First-principles data

tetragonal DyRh2Ge2 (space group I4/mmm, no. 139) was studied in r2SCAN meta-GGA, where its shear modulus equals 71.7 GPa, its Young's modulus equals 185 GPa, its Poisson ratio equals 0.29, its density equals 9.85 g/cm³, its hydrostatic bulk modulus equals 148 GPa and its universal anisotropy index equals 0.19. Within r2SCAN meta-GGA, Ca2Cu4SnAs3 (space group P-4m2) is found to have an elastic constant (C11) of 116 GPa, an elastic constant (C12) of 70.4 GPa, an elastic constant (C13) of 58.3 GPa, an elastic constant (C33) of 145 GPa, an elastic constant (C44) of 33.4 GPa and an elastic constant (C66) of 35.7 GPa. rhombohedral CeU4O10 (space group R-3m, no. 166) was studied in r²SCAN+U, where its electrons per atom (filled shells, Ce 5d) equals 1.2, its band centre from the Fermi level (filled shells, Ce 5d) equals -4.76 eV, its electrons per atom (filled shells, Ce 4f) equals 1.0, its band centre from the Fermi level (filled shells, Ce 4f) equals -1.20 eV, its electrons per atom (filled shells, U 6d) equals 1.4 and its band centre from the Fermi level (filled shells, U 6d) equals -5.33 eV. CeIn2WO8 (space group Cmmm) was studied in r2SCAN meta-GGA, where its formation energy equals -2.43 eV per atom. hexagonal CePuCl6 (space group P-6, no. 174) was studied in r²SCAN+U, where its electrons per atom (filled shells, Ce 5d) equals 1.5, its electrons per atom (filled shells, Ce 4f) equals 1.2, its band centre from the valence band top (filled shells, Ce 4f) equals -0.20 eV, its electrons per atom (filled shells, Pu 6d) equals 1.7, its electrons per atom (filled shells, Pu 5f) equals 5.2 and its band centre from the valence band top (filled shells, Pu 5f) equals -1.02 eV. tetragonal Au2TaAl (space group P4mm, no. 99) was studied in r2SCAN meta-GGA, where its mean Bader basin volume (Au) equals 20.3 Å³, its mean Bader basin volume (Ta) equals 17.5 Å³ and its mean Bader basin volume (Al) equals 8.9 Å³. Eu5O4(SeO3)2Cl3 (space group C2/m) was studied in r2SCAN meta-GGA, where its other spins edge below the valence band top equals 0.81 eV and its other spins edge above the conduction band bottom equals 3.79 eV. trigonal CdRhNpO6 (space group P-31c, no. 163) was studied in r2SCAN meta-GGA, where its largest spin moment within a sphere equals 1.07 μB. Within r2SCAN meta-GGA, MgPd6Pt2 (space group P42/mnm) is found to have an interband ε2 (3 eV) of 11 and an interband ε2 (5 eV) of 5.1. Mg2Pt2Al (space group Immm) was studied in r2SCAN meta-GGA, where its width of hyperbolic range equals 1.13 eV and its mean interband ε2 from 800 to 2500 nm equals 16. Within r²SCAN+rVV10, orthorhombic (NH4)2CO3·H2O (space group Pnma, no. 62) is found to have an electron mass (along a) of 0.59 m_e, an electron mass (along c) of 0.62 m_e and an electron mass (along b) of 0.67 m_e. hexagonal Hf6RuIn2 (space group P-62m, no. 189) was studied in r2SCAN meta-GGA, where its bulk modulus equals 117 GPa. tetragonal Ag2ZnO2 (space group P4_32_12, no. 96) was studied in r2SCAN meta-GGA, where its hole mass (in the ab plane) equals 3.2 m_e and its hole mass (along c) equals 0.60 m_e. triclinic C14H20N2O10 (space group P-1, no. 2) was studied in HSE06 hybrid DFT, where its calculated band gap equals 3.73 eV. rhombohedral SiO2 (space group R-3, no. 148) was studied in r2SCAN meta-GGA, where its distance to the next valence band equals 0.10 eV. Within r²SCAN+rVV10, orthorhombic Na3PtSb2 (space group Immm, no. 71) is found to have a resistivity times mean free path along worst axis of 121 ×10⁻¹⁶ Ω m². cubic LaAg4Zn (space group F-43m, no. 216) was studied in r2SCAN meta-GGA, where its electrons per atom (filled shells, Zn 3d) equals 10 and its band centre from the Fermi level (filled shells, Zn 3d) equals -7.27 eV. orthorhombic Na3Ti2O2(PO4)2F (space group Fmm2, no. 42) was studied in r2SCAN meta-GGA, where its hole mass (along a) equals 2.2 m_e and its hole mass (along c) equals 2.5 m_e. Within r2SCAN meta-GGA, hexagonal Sr2Mg6Au3 (space group P-62m, no. 189) is found to have a states at the Fermi level of 0.49 per eV per atom. Within r2SCAN meta-GGA, La4Rh4O11 (space group Pm) is found to have a bulk over shear modulus of 2.79, a longitudinal sound speed of 5.73 km/s, a transverse sound speed of 2.82 km/s, a mean sound speed of 3.17 km/s, a Debye temperature of 401 K and a minimum lattice thermal conductivity of 1.1 W/(m K). monoclinic In2SiSeS2 (space group C2/m, no. 12) was studied in r²SCAN+rVV10, where its mean Bader basin volume (In) equals 28.6 Å³, its mean Bader basin volume (Si) equals 6.3 Å³, its mean Bader basin volume (Se) equals 33.0 Å³ and its mean Bader basin volume (S) equals 30.1 Å³. Th2Re2Si2C (space group C2/m) was studied in r2SCAN meta-GGA, where its shear modulus equals 76.3 GPa, its Young's modulus equals 195 GPa, its Poisson ratio equals 0.27, its density equals 11.6 g/cm³, its hydrostatic bulk modulus equals 142 GPa and its universal anisotropy index equals 0.74. orthorhombic RbLi2VS4 (space group Ama2, no. 40) was studied in r²SCAN+rVV10, where its distance to the next valence band equals 0.50 eV. Within r2SCAN meta-GGA, orthorhombic Rh2Sb (space group Pnma, no. 62) is found to have a resistivity times mean free path along worst axis of 27.9 ×10⁻¹⁶ Ω m².